{"formula": "monoclinic La2Ir2Be", "sg": "C2/c", "xc": "DFT (r2SCAN)", "cell volume per atom [Å³ per atom]": 20.9}
{"formula": "tetragonal Sc4Ag3Zn", "sg": "P4/mmm", "case": "neutral point defect V_{Sc}", "xc": "DFT (r2SCAN)", "change in net spin moment caused by a single vacancy [μ_B]": 0.00}
{"formula": "triclinic Sr3La(CN2)2F5", "sg": "P1", "xc": "r²SCAN+rVV10", "cell volume per atom [Å³ per atom]": 16.3}
{"formula": "monoclinic Mg15TaSi16O48 (010) surface", "sg": "Cm", "xc": "DFT (r2SCAN)", "surface energy per unit area [J/m^2]": 0.51}
{"formula": "triclinic Ca16Zr15VO48", "sg": "P-1", "xc": "r²SCAN0", "remark": "the magnetic order is undecided", "magnetic moment per atom [μB per atom]": 0.01}
{"formula": "rhombohedral Co24CS32", "sg": "R-3m", "case": "NM calculation", "xc": "DFT (r2SCAN)", "cell volume per atom [Å³ per atom]": 14.1}
{"formula": "monoclinic MnIr5", "sg": "C2/m", "case": "elements: metals", "xc": "DFT (r2SCAN)", "ΔE for the lowest-energy site swap of two unlike atoms [eV]": -0.11}
{"formula": "monoclinic Ta6TeSe2", "sg": "C2/m", "xc": "r²SCAN+D4", "exfoliation energy per unit area [meV Å⁻²]": 21.9, "exfoliation energy excluding the vdW contribution [meV Å⁻²]": 7.09}